Simulation summary

tetragonal Ba2Cu3O4Cl2 in I4/mmm, +2.25% shear strain between [001] and [100]
functional: DFT-PBEsol
electronic DOS in a window of about ±0.4 eV centered on the Fermi energy: 0.294 states/eV per atom
energy relative to the unstrained structure: 0.366 meV/atom
shear component of the stress tensor: 0.322 GPa

trigonal CdZnSe2 in P3m1, on the lattice of CdZnS2
functional: DFT-PBEsol
remark: doubtful
average high-frequency dielectric constant: 7.398
static refractive index n(0) averaged over directions: 2.720